DFT results

Co8MnS8 in Fm-3m; r2SCAN; magnetic moment: 0.12 μB/atom
Sr4Ru6O18Cl in I23; r2SCAN; magnetic moment: 0.03 μB/atom
double perovskite Sr2CuIrO6; r2SCAN; magnetic moment: 0.00 μB/atom
Ca3Mn3(AsO4)4 in P2_1/c; r2SCAN+U; magnetic moment: 0.00 μB/atom